Computed values

Experiment gives Mg0.5Zn0.5O (alloy) a band gap of 4.5 eV (film). r²SCAN predicts that MgZnO2 in P3m1 (2 + 2 superlattice) has a calculated band gap of 2.11 eV.
PBEsol predicts that Lu1 Nb1 S4 in C2/c has a Hill-averaged shear modulus GH of 36.27 GPa, a Young's modulus E in the Hill approximation of 95.08 GPa, a highest Γ-point phonon frequency of the simulation cell of 430.5 cm⁻¹, a Poisson's ratio νH in the Hill approximation of 0.311, a longitudinal wave speed cL in a polycrystal of 4.929 km/s and a transverse wave speed cT in a polycrystalline solid of 2.583 km/s.